Computed values

r2SCAN predicts that Ir substituting for W in scheelite-type BaWO4 (I41/a) (1 in 4) has an a-axis length of 5.652 Å, a c-axis length of 12.72 Å, a ⟨d⟩ from the doped site to its 4 NNs of 1.817 Å and a ΔV_atom/V_atom of 0.419 %.
r2SCAN predicts that the Se(S) defect (site 2 of 3) in enargite-type Cu3SbS4 (1 in 16) has an a-axis length of 7.572 Å, a unit-cell edge length b of 6.565 Å, a c-axis length of 6.290 Å, a ⟨d⟩ from the doped site to its 4 NNs of 2.445 Å and a ΔV_atom/V_atom of 0.991 %.
r2SCAN predicts that the Ga(Ti) defect in TiSi2C3 (P3m1) (1 in 9) has an a-axis length of 3.137 Å, a c-axis length of 7.894 Å, a ⟨d⟩ from the doped site to its 4 NNs of 2.029 Å and a ΔV_atom/V_atom of -0.203 %.
r2SCAN gives the N(O) defect (next to 2 Ge) in AlYGeO5 (Pbam) (1 in 20) an a-axis length of 7.194 Å, a unit-cell edge length b of 8.383 Å, a c-axis length of 5.646 Å, a ⟨d⟩ from the doped site to its 2 NNs of 1.918 Å and a ΔV_atom/V_atom of 0.529 %.
r2SCAN gives InGaAlN3 (indium gallium aluminum nitride) (Cc) an a-axis length of 9.838 Å, a unit-cell edge length b of 5.664 Å and a c-axis length of 5.269 Å.
HSE06 predicts that β-CuCNS (R3m) has an a-axis length of 3.891 Å, a c-axis length of 16.42 Å, a D_calc of 2.814 g cm⁻³, a nearest-neighbor distance averaged over all atoms of 1.476 Å and a mean nearest-neighbour (NN) separation for sulfur of 1.664 Å. In the lab, it shows a = 3.856, c = 16.453 Å (β, 3R, single crystal, X-ray diffraction). In the lab, CuCNS (phase not stated) shows a density of 2.85 g/cm³ (288 to 298 K).
r2SCAN predicts that Rh substituting for Ag in AgAlO2 (Pna21) (1 in 8) has an a-axis length of 5.356 Å, a unit-cell edge length b of 7.003 Å, a c-axis length of 5.398 Å, a ⟨d⟩ from the doped site to its 4 NNs of 2.359 Å and a ΔV_atom/V_atom of -0.606 %.
r2SCAN gives the Pt(Ru) defect in SrRuIrSi2 (strontium ruthenium iridium silicide) (I-4m2) (1 in 5) an a-axis length of 4.163 Å, a c-axis length of 10.41 Å, a ⟨d⟩ from the doped site to its 4 NNs of 2.455 Å and a ΔV_atom/V_atom of -0.257 %.